First-principles data

Mg3Nb6O11 in P-3m1 / r2SCAN / centre of gravity of the occupied O p-orbital PDOS: -5.34 eV
cubic SrTaO3 / PBEsol / centre of gravity of the occupied O p-orbital PDOS: -6.43 eV
monoclinic ReO2 in P2_1/c / r2SCAN / centre of gravity of the occupied O p-orbital PDOS: -6.42 eV
Sr2TaNbO6 in P4/mcc / r2SCAN / centre of gravity of the occupied O p-orbital PDOS: -6.47 eV
RbSrNb2O6 in P4/mmm / r2SCAN / centre of gravity of the occupied O p-orbital PDOS: -5.21 eV